Computed values

ordered CaW0.5Mo0.5O4 in #5 by optB88-vdW (remark: doubtful: it includes the strain energy of another functional's geometry) → formation energy -2.89 eV per atom
NiCu in #12 by DFT-PBEsol → formation energy 0.04 eV per atom
VTiTe4 in #10 by DFT-PBE (remark: doubtful: it includes the strain energy of another functional's geometry) → formation energy -0.53 eV per atom
MgGeAs2 in #33 by PET-OMat-S (machine-learned potential) → formation energy -0.26 eV per atom
LiAgF2 in #31 by SevenNet-0 (machine-learned potential) → formation energy -1.92 eV per atom
Pt2Ge in #62 by PET-OMat-S (machine-learned potential) → formation energy -0.35 eV per atom
C15 HfV2 by TPSS → formation energy 0.04 eV per atom
antiperovskite Sc3InN in Pm-3m by DFT-PBE → formation energy -1.16 eV per atom
HfTa2Nb2C5 in R-3m by DFT-PBE → formation energy -0.72 eV per atom
SrVBi2 in #139 by DFT-r2SCAN (remark: doubtful: it includes the strain energy of another functional's geometry) → formation energy -0.45 eV per atom
juangodoyite (Na2CuC2O6) by SevenNet-0 (machine-learned potential) → formation energy -1.49 eV per atom
CoRuSn4 in P4/mmm by r²SCAN+rVV10 (remark: doubtful: it includes the strain energy of another functional's geometry) → formation energy -0.04 eV per atom
LuScSi2O7 in C2/m, C2 order with 67% unlike pairs by DFT-PBEsol → formation energy -3.29 eV per atom
RuPtAg2Al8 in #5 by DFT-PBEsol (remark: doubtful: it includes the strain energy of another functional's geometry) → formation energy -0.24 eV per atom
FePtCoNi in Pmmm by DFT-PBE → formation energy -0.15 eV per atom
AlNbO4 in #4 by DFT-r2SCAN (remark: doubtful: it includes the strain energy of another functional's geometry) → formation energy -3.05 eV per atom